First-principles data

A (102) slab of tetragonal Mn₈Nb₃Zr (P4̄m2, No. 115) was studied in DFT (r2SCAN), where its surface energy equals 2.3 J/m². Within DFT (r2SCAN), a (102) slab of tetragonal Co₆PdPt (P4/mmm, No. 123) is found to have a surface energy of 2.2 J/m². Within DFT (r2SCAN), a (100) slab of CsCl-type MnZn is found to have a surface energy of 1.7 J/m². The (10-10) surface of ZrN (P63/mmc) was studied in DFT (PBEsol), where its surface energy equals 1.8 J/m². Within DFT (PBEsol), the (20-21) surface of Hf2Ni9Sn (P-3m1) (no spin) is found to have a surface energy of 2.2 J/m². Within DFT (r2SCAN), a (001) slab of monoclinic As₂FeNi (P2₁/m, No. 11) is found to have a surface energy of 1.0 J/m². A (211) slab of cubic Al₈Co₂Fe₃ (I4̄3m, No. 217) was studied in DFT (r2SCAN), where its surface energy equals 1.7 J/m². A (110) slab of tetragonal Co₄Ge₂MnTi (I4₁/amd, No. 141) was studied in DFT (r2SCAN), where its surface energy equals 2.1 J/m².